Simulation summary

We ran r2SCAN on a (311) film of Rh (about 11 Å thick, with Co for the outermost Rh) and found that its spin polarisation in the vicinity of the Fermi level is -4.82 % and its largest atomic spin magnetic moment is 2.256 Bohr magnetons.
We ran PBEsol on CoRu(110) (No. 123) (film 7.2 angstroms in thickness) (remark: doubtful) and found that its largest atomic spin magnetic moment is 0.952 Bohr magnetons.
When CsCl-type LuAu(110) (film 9.8 angstroms in thickness) is calculated with PBEsol (remark: doubtful), the N(E) within ~0.2 eV of E_F is 0.669 states/eV per atom.
When Li2LuBiS4 (C2/m) is calculated with PBEsol, the computed min. direct gap is 2.328 eV.
When CoAgSn2(100) (No. 31) (film 3.9 angstroms in thickness) is calculated with r2SCAN, the work function is 4.03 eV.
When MnFeGe2 (No. 4) is calculated with PET-OMat-S (machine-learned potential), the shear modulus (VRH average) is 75.27 GPa and the aggregate Young's modulus Y (VRH) is 186.8 GPa.
When MgCdZn2S4 (R3m) is calculated with PBE, the lattice parameter along the a axis is 3.972 Å and the unit-cell edge length c is 39.22 Å.
We ran RPBE on Zn2CdSb2P4 (No. 111) and found that its N(E) within ~0.4 eV of E_F is 0.206 states/eV per atom.
We ran AM05 on beta-Si3N4 and found that its computed largest eigenvalue gap in the neighborhood of the Fermi level is 4.177 eV and its computed highest occupied to lowest unoccupied eigenvalue gap is 4.177 eV. Measurements on Si3N4 (amorphous) find a band gap of 5.0 eV (approximate value).
When the (010) surface of Y2O3 (Pbcn) (11.6 Å film) is calculated with rSCAN, the electron affinity χ is 2.37 eV. Experiment gives Y2O3 (Ia-3) an electron affinity of 1.84 eV.
When La2C3 (No. 220) is calculated with PBEsol, the N(E) within ~0.4 eV of E_F is 0.622 states/eV per atom.
When the (110) surface of GdVO4 (I41/amd) (7.7 Å film) is calculated with PBE, the electron affinity χ is 4.72 eV.
We ran PBE on IrNiGe2(100) (No. 31) (film 7.3 angstroms in thickness) and found that its surface energy is 1.55 J/m^2.
When IrSbTe(100) (No. 29) (film 12.8 angstroms in thickness) is calculated with r2SCAN, the computed energy band gap is 0.32 eV.
When akimotoite (MgSiO3) is calculated with r2SCAN (remark: doubtful: it includes the strain energy of another functional's geometry), the formation enthalpy is -2.96 eV/atom. In experiments on MgSiO3 (R-3), the formation enthalpy is -1509 kJ/mol (akimotoite, 298 K).
We ran PBEsol on GeSi3 (No. 160) and found that its formation enthalpy is 0.02 eV/atom.